Simulation summary

compound & case & functional & remark & result \\
\hline
amorphous SiO$_{2}$ surface with an OH density of 4.1 nm⁻² & (tert-butylimido)tris(dimethylamido)tantalum adsorbed on a full inhibitor layer of (dimethylamino)trimethylsilane (bound by SiMe3(NMe2) + H* → SiC3H9* + C2H7N; 2.8 per nm²), less one molecule per cell,, 1.45 nm² supercell & r2SCAN+rVV10 & one patch of a glass that a learned potential made; the slab has a lower form & minimum distance between hydrogen atoms of the molecule and hydrogen atoms of the inhibitors 2.23 Å; z(Ta, precursor) − z(top heavy atom, undisturbed layer) 1.9 Å; Bader net charge of the adsorbate 0.01 e \\
pristine Ru(0001) & tetrakis(dimethylamido)hafnium adsorbed on a full inhibitor layer of octylphosphonic acid (bound by OctPO3H2 → PC8H18O3* + ½ H2; 5.7 per nm²), less one molecule per cell,, 1.57 nm² supercell & r2SCAN+rVV10 & the reference layer relaxed to a lower form & minimum distance between hydrogen atoms of the molecule and hydrogen atoms of the inhibitors 2.08 Å; z(Hf, precursor) − z(top heavy atom, undisturbed layer) 0.9 Å; Bader net charge of the adsorbate 0.01 e \\
pristine W(110) & tetrakis(dimethylamido)hafnium adsorbed on a full inhibitor layer of phenylphosphonic acid (bound by PhPO3H2 → PC6H6O3* + ½ H2; 2.0 per nm²), 1.48 nm² supercell & r2SCAN+rVV10 & - & minimum distance between hydrogen atoms of the molecule and hydrogen atoms of the inhibitors 1.88 Å; z(Hf, precursor) − z(top heavy atom, undisturbed layer) 2.1 Å; Bader net charge of the adsorbate 0.03 e \\
pristine Cu(111) & bis(cyclopentadienyl)dimethylhafnium adsorbed on a full inhibitor layer of acetic acid (bound by AcOH → C2H3O2* + ½ H2; 6.7 per nm²), 1.48 nm² supercell & r2SCAN+rVV10 & - & minimum distance between hydrogen atoms of the molecule and hydrogen atoms of the inhibitors 2.21 Å; z(Hf, precursor) − z(top heavy atom, undisturbed layer) 4.3 Å; Bader net charge of the adsorbate 0.00 e \\
pristine TiN(100) & tris(methylcyclopentadienyl)yttrium adsorbed on a full inhibitor layer of aniline (bound by aniline → C6H6N* + ½ H2; 4.5 per nm²), less one molecule per cell,, 1.78 nm² supercell & r2SCAN+rVV10 & - & minimum distance between hydrogen atoms of the molecule and hydrogen atoms of the inhibitors 2.16 Å; z(Y, precursor) − z(top heavy atom, undisturbed layer) 2.6 Å; Bader net charge of the adsorbate -0.01 e \\